Simulation summary

crystal	case	functional	remark	work function [eV]
V$_{2}$SSe$_{3}$	2D form	PBEsol	doubtful	5.49
TaWS$_{4}$	2D form, -0.75% in-plane uniaxial strain perpendicular to the shortest lattice vector	PBEsol	-	5.86